DFT results

BEEF-vdW predicts that Ag2AlGaS2Te2 [P1] has a mean atomic volume of 27.0 Å³ per atom.
SOGGA gives RbTlO2 [R3m] (remark: doubtful) a direction-averaged optical dielectric constant of 5.086 and a mean long-wavelength refractive index of 2.255.
PET-OMat-S (machine-learned potential) predicts that Al2Cu2SeSTe2 [#5] has an isotropic shear modulus μ (Hill approximation) of 25.96 GPa, a Hill Young's modulus EH of 67.68 GPa, a max. Γ phonon freq. (computed cell) of 365.6 cm-1, a ΔH_mix relative to CuAlSTe (I212121) and CuAlSeTe (I212121) of -1.432 meV atom⁻¹, a ν (Hill average) of 0.303 and a polycrystalline longitudinal sound velocity of 4.410 km s⁻¹.
r²SCAN gives ZnInGaSnN4 [Pm] a mean atomic volume of 13.5 Å³ per atom.